DFT results

bare β-Si3N4(0001), reaction BCl3 → BCl2* + Cl* (dissociative adsorption), in-plane supercell area of 1.50 nm²; r2SCAN+rVV10 (remark: this method missed its lab check on barriers; no saddle was found; the barrier from the intact adsorbed state is unknown); energy barrier from the path's initial state 0.00 eV
H-Ge(111) surface with each top Ge atom singly terminated, etch step (*Ge)GeH2Cl + H2O(g) → *GeH + GeH2Cl(OH)(g) (H2O breaking the last Ge-Ge back bond), simulation cell of 1.25 nm²; HSE06-D3(BJ)//r2SCAN+rVV10 with a ωB97M-V cluster correction (remark: r2SCAN+rVV10 missed its lab check on barriers); forward barrier from the adsorbed state 1.76 eV; transition-state energy relative to the separated reactants 1.55 eV; reverse barrier height measured from the adsorbed product state 1.33 eV
F-covered α-cristobalite SiO$_2$(101), 4.9 F per nm², ligand transfer F* + SiF2Cl2 → Cl* + SiF3Cl, which hands Cl to a top Si atom (originally bonded to 3 O and 1 F), surface area of 1.63 nm² per cell; r2SCAN+rVV10 (remark: this method missed its lab check on barriers); activation energy E$_a$, referenced to the adsorbed state 1.97 eV; transition-state energy relative to the separated reactants 1.61 eV; E$_a$,rev (from the adsorbed products) 1.83 eV; overall barrier height with desorption, max(E$_j$ − E$_i$) for state j after state i 1.97 eV
Si(100)-(2×1), with one Cl on each dimer atom, etch step ClF3(g) → ClF (near the surface, with no covalent bond to it) + F (held as an anion, near the surface but with no covalent bond to it) + F (on the site's own Si), with the surface's Si-Si parted (the first reaction of ClF3 near the Si-Si dimer bond of (*Si)2(*SiCl)SiCl), 1.18 nm² cell; r2SCAN+rVV10 (remark: this method missed its lab check on barriers; a spin crossing wasn't calculated; another bond may react more easily; the path was followed in a higher electronic state); forward barrier from the adsorbed state 0.27 eV; transition-state energy relative to the separated reactants -0.03 eV; reverse barrier 0.81 eV; ΔE‡_overall (maximum of E$_j$ − E$_i$ with state j after state i) 0.27 eV
MgF$_2$ surface with (110) orientation, ligand transfer F* + Ga(CH3)3 → CH3* + GaF(CH3)2, which hands CH3 to a top Mg atom (originally bonded to 5 F), surface area of 1.58 nm² per cell; HSE06-D3(BJ)//r2SCAN+rVV10 (remark: r2SCAN+rVV10 missed its lab check on barriers; a lower path may exist; no saddle was found; the ligand ends on another atom); activation energy E$_a$, referenced to the adsorbed state 2.62 eV